Calculated properties

ScPt(110) [Pm3̄m] on a ZnSnAs₂(110) [I4̄2d] substrate by r2SCAN+rVV10 → shortest distance across 2.53 Å, interface dipole -0.71 eV
P6422 TaSi2(0001) on P63/mmc WS2(0001) by r2SCAN+rVV10 → shortest distance across 2.57 Å, interface dipole -0.07 eV
C2/c Cu6Sn5(110) on Cmcm InI(111) by r2SCAN+rVV10 → shortest distance across 2.58 Å, interface dipole -0.02 eV
YbHg(110) [Pm3̄m] on an Y₂MoO₆(100) [C2/c] substrate by r2SCAN+rVV10 → shortest distance across 2.19 Å, interface dipole -0.65 eV
NiAl(110) [Pm3̄m] on a SiO₂(100) [I4̄2d] substrate by r2SCAN+rVV10 → shortest distance across 1.81 Å
BaMoO₃(100) [Pm3̄m] on a HfSiO₄(110) [I4₁/amd] substrate by r2SCAN+rVV10 → shortest distance across 2.09 Å, interface dipole -1.02 eV
P-3m1 HfTe2(0001) on Cmcm TlI(010) by r2SCAN+rVV10 → shortest distance across 3.68 Å, interface dipole 0.07 eV
SrAg₅(0001) [P6/mmm] on a CaNb₂O₄(010) [Pbcm] substrate by r2SCAN+rVV10 → shortest distance across 2.95 Å, interface dipole 1.69 eV
MoP(0001) [P6̄m2] on a Fe₂O₃(0001) [R3̄c] substrate by r2SCAN+rVV10 → shortest distance across 2.01 Å, interface dipole 0.67 eV
P6/mmm YSi2(10-10) on C2/m Gd3BiO3(100) by r2SCAN+rVV10 → shortest distance across 2.21 Å, interface dipole 1.69 eV
Pt(100) [Fm3̄m] on a PdS₂(001) [Pbca] substrate by r2SCAN+rVV10 → shortest distance across 2.21 Å, interface dipole 1.06 eV
Ti₂O₃(011̄2) [R3̄c] on a Si₃N₄(101̄0) [P31c] substrate by r2SCAN+rVV10 → shortest distance across 1.69 Å, interface dipole -1.16 eV
TiN(100) [Fm3̄m] on a ZrGeO₄(001) [I4₁/a] substrate by r2SCAN+rVV10 → shortest distance across 1.94 Å, interface dipole -0.91 eV
SrRuO₃(010) [Pnma] on a Sr₃P₄(110) [Fdd2] substrate by r2SCAN+rVV10 → shortest distance across 1.64 Å, interface dipole 1.58 eV
Fd-3m C(110) on R3c BaB2O4(11-20) by r2SCAN+rVV10 → shortest distance across 1.39 Å
LaS(100) [Fm3̄m] on a SrN₆(011) [Fddd] substrate by r2SCAN+rVV10 → shortest distance across 2.69 Å, interface dipole -0.51 eV